With HSE06, we obtain for substitutional N on an O site near the amorphous HfO2/amorphous InGa3Zn2O8 interface (a-InGa3Zn2O8 side, 1.5 Å from interface 1, local coordination 2 Ga + 1 Hf) (remark: one site in one model; the glass itself may hold the carrier; includes a wider rearrangement of the stack; not converged with the cell's size; its depth differs with its charge; this method missed its lab check) an E(+5/+4) − EV, with EV of amorphous InGa3Zn2O8 of 2.48 eV, an energy from the +5/+4 transition level up to the amorphous InGa3Zn2O8 CBM of 0.38 eV, an E(+5/+4) − EV, with EV of amorphous HfO2 of 1.96 eV and an energy from the +5/+4 transition level up to the amorphous HfO2 CBM of 3.59 eV.

With HISS, we obtain for substitutional Fe on an Ga site near the amorphous Al2O3/amorphous InGa3Zn2O8 interface (at a depth of 0.4 Å in amorphous InGa3Zn2O8 from interface 1, 4-fold coordinated by O) (remark: one site in one model; the glass itself may hold the carrier) an E(0/-1) − EV, with EV of amorphous InGa3Zn2O8 of 3.50 eV.